Computed values

According to HSE, the Ti(Hf)-Al(Hf) associate in monoclinic HfO₂ (P2₁/c) (charge 0, spin 1/2, about C1 symmetry, nucleus: Ti with 7 O at 1.89 to 2.31 Å, part of the defect, 2.24 Å from the atom with the most spin) (remark: transition-metal guests' couplings missed their lab check; a lower, rearranged state exists) has a principal value of A(⁴⁷Ti) with the smallest magnitude of 2.08 MHz, an intermediate-magnitude principal value of the ⁴⁷Ti hyperfine tensor of 2.34 MHz, a largest-magnitude principal value of the ⁴⁷Ti hyperfine tensor of 2.47 MHz and a core-polarization contribution to the ⁴⁷Ti isotropic hyperfine coupling of -1.06 MHz.

At the HSE level, the point defect Ir(Ti) in rutile TiO₂ (P4₂/mnm) (charge +2, spin 3/2, about D2h symmetry, nucleus: Ti with 6 O at 1.93 to 2.06 Å, 3.63 Å from the atom with the most spin, mean of 4 alike) (remark: hardly checked against measurements for such a metal) shows a principal value of A(⁴⁷Ti) with the smallest magnitude of -0.44 MHz, an intermediate-magnitude principal value of the ⁴⁷Ti hyperfine tensor of -0.47 MHz, a largest-magnitude principal value of the ⁴⁷Ti hyperfine tensor of -0.90 MHz and a core-polarization contribution to the ⁴⁷Ti isotropic hyperfine coupling of -0.03 MHz.